ωB97M-V/SMD//B3LYP-D4 with no outer waters predicts that [Ce(CHO<sub>2</sub>)(H<sub>2</sub>O)<sub>7</sub>]²⁺(aq) (dodecahedral, doublet, ligand bound by 1 carboxyl O; ligand, in any protonation state: formate) has a partial charge on Ce from IAO population analysis of 1.53 e, a CHO<sub>2</sub> ligand charge (IAO) of -0.62 e, an IAO group charge averaged over the water ligands of 0.15 e, a charge of the most positive hydrogen atom in the intrinsic atomic orbital basis of 0.431 e and a Ce spin population of 1.01. ωB97M-V/SMD//B3LYP-D4 with no outer waters predicts that [Ce(NO<sub>3</sub>)(H<sub>2</sub>O)<sub>7</sub>]²⁺(aq) (capped square antiprismatic, doublet, ligand bound by 2 O; ligand, in any protonation state: nitrate) has a partial charge on Ce from IAO population analysis of 1.50 e, a NO<sub>3</sub> ligand charge (IAO) of -0.69 e, an IAO group charge averaged over the water ligands of 0.17 e, a charge of the most positive hydrogen atom in the intrinsic atomic orbital basis of 0.431 e and a Ce spin population of 1.01.